crystal & system & theory & remark & result \\
\hline
one NH$_3$ molecule on a suspended h-BN monolayer with an H-passivated 13-atom hole (three rings sharing one B), one H on each of its 9 rim atoms & in its physisorption well & HSE06-D3(BJ) on r2SCAN+rVV10 geometries & - & calculated HOMO–LUMO gap at the Γ point in a periodic sheet of 92 atoms 5.44 eV \\
isolated N$_2$ molecule on free-standing monolayer 1H-WS$_2$ with two missing S atoms, one from each face and as near each other as the lattice allows & at the transition state for passing through & r2SCAN+rVV10 & the top is a crossing of two spin states, not a saddle; the spin crossing may be too high; the gas bonds to the opening on its way, and may stay there; the molecule splits and forms again on the way; the molecule can also react with the sheet & calculated HOMO–LUMO gap at the Γ point in a periodic sheet of 79 atoms 0.47 eV \\
free-standing monolayer 1H-MoSe2 with O in place of one Se of the upper face & in a periodic sheet of 81 atoms & HSE06-D3(BJ) on r2SCAN+rVV10 geometries & - & calculated gap between the filled and empty levels at Γ 1.89 eV \\